| formula | space group | system | theory | calculated energy band gap [eV] | measured |
|---|---|---|---|---|---|
| InGa3P2As2 | Pmm2 | +0.5% biaxial strain in the (001) plane | DFT-PBEsol | 0.56 | - |
| Sn2SiGeO8 | Pmmm | +1% uniaxial strain along [100] | HSE06@PBE | 2.91 | - |
| MoWS$_2$Se$_2$ | - | 2D form, +0.75% in-plane biaxial strain | revTPSS | 1.44 | - |
| SnSi2Ge3 | Imm2 | - | DFT-PBEsol | 0.21 | - |
| 2H-stannic sulfide | P$\bar{3}$m1, No. 164 | - | PBE+D3 | 1.21 | band gap = 2.1 eV (n-type) |
| Hf2RuNi | P4/mmm | +2% biaxial strain in the (001) plane | DFT-r2SCAN | 0.00 | - |
| HfTi3O8 | C2/m | - | B3LYP | 3.70 | - |
| W$_8$Ti$_2$ZrHf | P3m1, No. 156 | -2.4% biaxial strain parallel to (0001) | DFT-PBE | 0.00 | - |